Calculated properties

Mg2PbHg4S7 (space group R3m) by PET-OMat-S (machine-learned potential) (remark: without LO-TO splitting) → maximum zone-center phonon frequency (no LO-TO splitting) 331 1/cm
As2STe2 (space group No. 166), in the Sc2STe2 lattice by LDA (VWN) → calculated lowest direct bandgap 0.607 eV
GeSb2S4 (space group R3m), -0.8% biaxial strain in the (0001) plane by rev-vdW-DF2 → volume per atom 23.1 Å^3/atom
La2Fe4AsPN2 (space group No. 38), spin-unpolarized by optB88-vdW → calculated band gap 0.00 eV